First-principles data

| Compound | System | Method | Remark | q for all EF within the Si band gap [e] |
|---|---|---|---|---|
| interstitial O near the interface of SiO2 on Si(111) | 0.7 Å into the Si from interface 1, bonded to 2 Si at charge 0, bonded to 2 Si at charge -2 | DFT-r2SCAN | one site in one model; shallow levels aren't counted | 0.00 |